IrSrGe₂ in #166, under biaxial strain of +1.5% in the (0001) plane by DFT-LDA -> D(E) averaged from about 0.2 eV below to about 0.2 eV above EF 0.627 states/eV per atom, average vF 4.097 10⁵ m/s, elastic strain energy 6.344 meV atom⁻¹, mean in-plane stress (negative in compression) 3.408 GPa
ordered InSe₀.₅S₀.₅ in #8, -2% [010] uniaxial strain by rev-vdW-DF2 -> mean atomic volume 25.5 Å³/atom
BeZnSe2 in I-42d by DFT (PBEsol) -> mean atomic volume 19.4 Å³/atom
Ru₂MoNb₃ in #123 by DFT (PBEsol) -> ρλ product along [001] 14.83 10⁻¹⁶ Ω m², polycrystalline Poisson's ratio ν (Hill average) 0.358, longitudinal sound velocity vl (polycrystalline) 5.875 km s⁻¹, aggregate shear-wave velocity VS 2.765 km s⁻¹, θD^el 369.6 K
Ag₄PtCu in #12 by HSE06 hybrid DFT -> lowest optical phonon frequency at Γ (imaginary shown as negative) 63.79 cm^-1
zinc-blende CoN, at a pressure of 3 GPa by MACE-MPA-0 (machine-learned potential) (remark: without LO-TO splitting) -> highest optical phonon frequency at Γ 275 cm^-1
beta-TaNO by HSE06 hybrid DFT -> computed electronic band gap 3.07 eV [experiment: band gap 2.5 eV]
CrHf₂N₃ in #71 by r2SCAN meta-GGA -> mean atomic volume 10.9 Å³/atom
CoPtCu10 in C2/m by EAM (force field) -> aggregate shear-wave velocity VS 2.321 km s⁻¹, θD^el 340.8 K
AlBiF₆ in #148, at a pressure of 12 GPa by HSE06 hybrid DFT -> computed Eg^dir 6.905 eV
In₄CuNi₂ in #139 by DFT-LDA -> E_form -0.08 eV per atom
AuNi₂CuN in #123 by AM05 -> E_form -0.07 eV per atom